First-principles data

hBN with C on B(0,0) B(1,0) B(1,1) N(0,-1) N(0,0) N(1,1) and O on N(2,1) and Be on B(1,-1) at (+1, 0)% strain
functional: r2SCAN Berry phase and orbital centroids
change in permanent dipole moment Δμ: 3.71 D